Calculated properties

MgRhP2 (space group R3m) by DFT-PBE → formation energy -0.21 eV/atom
ordered Sn0.125Si0.875C (space group Pm, #6), (001) biaxial strain, ε∥ = +1.5%, ε⊥ = 0 by DFT-PBE → computed smallest direct gap 1.675 eV
CsHg4As3 (cesium mercury arsenide) (space group P4/mmm, #123) by PET-MAD-S 1.6 (machine-learned potential) (remark: doubtful: it relaxed to a cell whose proportions differ from the given one's by over 8%) → bulk modulus 24 GPa
YRu2P2 (yttrium ruthenium phosphide) (space group I4/mmm, #139), +1% uniaxial strain parallel to [001] by DFT-r2SCAN → mean transverse strain -0.190 %
CdAs2O6 (space group P-31m) by GW (G0W0@PBE) → computed smallest direct gap 4.406 eV
Hf3CN2 (space group Immm, #71) by DFT-PBEsol → density of states within about 0.2 eV of the Fermi level 0.254 states/eV per atom
intermetallic FeCo2Pd (space group P4mm, #99), (110) biaxial strain, ε = +3.6% by PW91 → net magnetic moment 1.65 μB/atom
VZr7N8 (vanadium zirconium nitride) (space group P-3m1, #164) by SevenNet-0 (machine-learned potential) → shear modulus (Hill average) 90.51 GPa, Young's modulus (Hill average) 240.4 GPa, Poisson's ratio (Hill average) 0.328, longitudinal speed of sound in a polycrystal 7.225 km/s, transverse speed of sound in a polycrystal 3.655 km/s, elastic Debye temperature 528.8 K